Al(CH₃)₃* + MoO₂I₂* → Al(CH₃)₃I* + MoO₂I* on Mo(111) was studied in optB88-vdW//rev-vdW-DF2 (remark: this method puts whole depositions too far uphill; a bond is so stretched that an adsorbate may be little more than its pieces; a pose with a barely broken bond is lower), where its reaction energy (each species adsorbed separately) equals 1.80 eV. The reaction B-C + HBr → B-Br + H-C of one molecule with one B-C bond in SiBCN (amorphous, 8 at% H, model formula Si₂₈B₂₄N₅₄C₈H₁₀) (at one 1.72 Å B–C bond selected for a low transition-state energy, attacked B coordinated by 1 N and 2 C, leaving C by 4 B at 87°, 109° and 119° to that bond) was studied in PBE0-D3(BJ) on r2SCAN+rVV10 geometries (remark: the same calculation in r2SCAN+rVV10 missed its lab check on reaction energies; the glass is a bond-switching model; this glass's gap and easiest reactions may be those of defects; the molecule splits at another bond first), where its reaction energy (from the free gas and the empty glass, negative if favourable) equals -1.18 eV. Within r2SCAN+rVV10//rev-vdW-DF2, the reaction CH3Cl* → CH3* + Cl* on Rh(100) (remark: not checked against measurements) is found to have a reaction energy (each species adsorbed separately) of -1.79 eV. the reaction Al(iPr-amd)Cl* → Al(iPr-amd)* + Cl* on Al-terminated NiAl(100) (iPr-amd: N,N'-diisopropylacetamidinate) was studied in RPBE//rev-vdW-DF2 (remark: this method puts whole depositions too far uphill), where its reaction energy (each species adsorbed separately) equals 0.16 eV. The reaction Hf-O + CH3OH → Hf-OCH3 + H-O of one molecule with one Hf-O bond in amorphous HfSiO4 (lowest found in a search over such bonds) was studied in r2SCAN+rVV10 (remark: this method missed its lab check on reaction energies; a learned potential made the glass; the search is unsure in glasses with a metal; the attacked bond doesn't fully break), where its reaction energy (from the free gas and the empty glass, negative if favourable) equals -1.50 eV. Within rev-vdW-DF2 on r2SCAN+rVV10 geometries, the reaction Ga-O + H2O → Ga-OH + H-O of one molecule with one Ga-O bond in amorphous-phase InGaZnO₄ (for cleavage of an individual 1.91 Å Ga–O bond chosen for a low-lying transition state, target Ga bearing 5 O, departing O shared by 2 Ga and 1 In at 104° and 105° to that bond) (remark: the same calculation in r2SCAN+rVV10 missed its lab check on reaction energies; a learned potential made the glass; other bonds change too; the search is unsure in glasses with a metal) is found to have a reaction energy (from the free gas and the empty glass, negative if favourable) of -0.41 eV. the reaction Zr(cyclo[C(CH2)CHCHCHCH])(MeCp)* → Zr(MeCp)* + cyclo[C(CH2)CHCHCHCH]* on Si-terminated ZrSi2(021) (axes c < a < b) was studied in RPBE//rev-vdW-DF2 (remark: this method puts whole depositions too far uphill), where its reaction energy (each species adsorbed separately) equals -0.47 eV. Within optB88-vdW//rev-vdW-DF2, the reaction NH3* + F* → NH2* + HF* on Al/Cu-terminated θ-CuAl2(101) (remark: not checked against measurements) is found to have a reaction energy (each species adsorbed separately) of 1.24 eV. Within r2SCAN+rVV10//rev-vdW-DF2, the reaction Al(C2H5)(CH3)* → Al(C2H5)* + CH3* on Al-terminated D023-ZrAl3(110) (remark: this method puts whole depositions too far uphill) is found to have a reaction energy (each species adsorbed separately) of -0.23 eV. Within RPBE//rev-vdW-DF2, the reaction cyclo[CCCHCHCH]* → CHCHCHCC* on Al/Cu-terminated η2-CuAl(001) (axes b < c < a) (remark: not checked against measurements; the surface itself rearranges) is found to have a reaction energy (each species adsorbed separately) of 1.43 eV. Within PBE0-D3(BJ) on r2SCAN+rVV10 geometries, the reaction La-O + HBr → La-Br + H-O of one molecule with one La-O bond in amorphous-phase LaAlO₃ (mean value for 3 representative bonds) (remark: the same calculation in r2SCAN+rVV10 missed its lab check on reaction energies; a learned potential made the glass; the search is unsure in glasses with a metal; at some sites the attacked bond doesn't fully break; at some sites it includes a lasting rearrangement of the glass) is found to have a reaction energy (from the free gas and the empty glass, negative if favourable) of 0.25 eV. decomposition of adsorbed COH to adsorbed OH and adsorbed atomic carbon on the Ir(100) surface was studied in optB88-vdW//rev-vdW-DF2 (remark: not checked against measurements), where its reaction energy (each species adsorbed separately) equals -0.18 eV. The ligand transfer F* + Al(CH3)3 → CH3* + AlF(CH3)2, which hands CH3 to a top Hf atom (originally bonded to 5 F and 3 O; already with 2 CH3 in place of as many F) on fluorinated m-HfO₂(1̄11) with 18.3 F/nm² (cell area 1.31 nm²) was studied in HSE06-D3(BJ)//r2SCAN+rVV10 (remark: not checked against measurements; a surface atom is also pulled from its site; the starting surface has a lower form; the surface is metastable, as it has a lower form), where its reaction energy (from the separated reactants to the separated products) equals 0.77 eV, its reaction energy (from the separated reactants to the adsorbed products, before desorption) equals -1.42 eV and its desorption energy of the gaseous product equals 2.19 eV. Within PBE0-D3(BJ) on r2SCAN+rVV10 geometries, the reaction Zn-O + HF → Zn-F + H-O of one molecule with one Zn-O bond in amorphous Zn2SiO4 (at one 1.95 Å bond picked as typical, with the attacked Zn bonded to 4 O, and the leaving O to 1 Si and 2 Zn at angles of 109° and 135° to the bond) (remark: the same calculation in r2SCAN+rVV10 missed its lab check on reaction energies; a learned potential made the glass; other bonds change too; the search is unsure in glasses with a metal; the attacked bond doesn't fully break) is found to have a reaction energy (from the free gas and the empty glass, negative if favourable) of 0.52 eV. the reaction SiH2I2* → SiH2I* + I* on Mo/Si-terminated tetragonal MoSi2(110) was studied in r2SCAN+rVV10//rev-vdW-DF2 (remark: not checked against measurements), where its reaction energy (each species adsorbed separately) equals -0.07 eV. *AlClF → *AlCl + *F on the Al/Ru-terminated RuAl(110) facet was studied in r2SCAN+rVV10//rev-vdW-DF2 (remark: this method puts whole depositions too far uphill; the slab's lower magnetic state isn't used), where its reaction energy (each species adsorbed separately) equals 0.62 eV.